AsHSr(110) surface (P21/m, No. 11), thickness t = 9.5 Å by r²SCAN+D3(BJ)+SOC => EA 2.50 eV
CeH2O6P2 (P-3m1, No. 164), 2D sheet, 3L by TM => EA 5.25 eV
CdHg4SeTe4(010) surface (Imm2, No. 44), thickness t = 4.6 Å by DFT-r2SCAN => EA 4.06 eV
Pb2SSnTe2(11-20) surface (P-3m1, No. 164), thickness t = 8.8 Å by SG4 => EA 3.55 eV
alpha-Br2Ga(001) surface (Pnna, No. 52), thickness t = 10.0 Å by DFT-PBEsol => EA 3.74 eV
CsBaIrH6 (F-43m), (110) surface, 5.8 Å film by DFT-r2SCAN => EA 0.89 eV
Ga4TeSeS2 (Pm), sheet, 3 layers by rVV10 (remark: doubtful) => EA 4.26 eV
Au3O2Rb5(100) surface (Pbam, No. 55), thickness t = 14.6 Å by DFT-PBEsol => EA 2.03 eV
GaO4V(001) surface (C2/m, No. 12), thickness t = 6.2 Å by HISS => EA 3.99 eV
Al4AsN2P(11-20) surface (P3m1, No. 156), thickness t = 3.5 Å by DFT-PBEsol => EA 3.22 eV
CaBiO3 (P21/c), (010) surface, 12.0 Å film by DFT-HSE06 => EA 3.06 eV
AgCl2Cs(001) surface (Cmcm, No. 63), thickness t = 8.3 Å by DFT-HSE06 => EA 2.27 eV